Calculated properties

According to LAK, a neutral selenium-site vacancy (4-fold site) in lacunar spinel Ta4GaSe8 (relative to the pure elements, supercell of 26 atoms) (remark: doubtful: it includes the strain energy of another functional's geometry) has a defect formation energy of 2.6 eV. At the DFT-PBEsol level, the (111) surface of vacancy-ordered double perovskite Rb2WCl6 (Fm-3m) (22.7 Å film) shows a work function of 4.0 eV. According to DFT-PBE, orthorhombic NbTiO4 (Cmmm, #65) has a volume of 11 Å³ per atom. According to DFT-PBE, a (0001)-oriented surface of hexagonal Sn (P63/mmc, #194) (H-terminated 15.3 Å slab) has a work function of 4.6 eV. According to mBJ, a neutral hydrogen interstitial defect in monoclinic TiZr2HfO8 (Pm, #6) (24-atom supercell) has a net spin moment of the cell of 1 μB and a largest spin moment on one atom of 0.803 μB. At the DFT-PBEsol level, a neutral titanium-site vacancy (6-fold site) in alpha-Ti3C2Si (48-atom supercell) shows a mean outward shift of the defect site's first shell of neighbours of 0.076 Å and a largest shift of a host atom of 0.078 Å. According to PBE+D3, an isolated sheet of hexagonal InTe (P63/mmc, #194) (1L) has an ionization potential of 5.4 eV. At the DFT-PBE level, a (11-20)-oriented surface of hexagonal Ba2RbPCl2 (P-6m2, #187) (4.5 Å thick film) shows an electron affinity of 1.9 eV.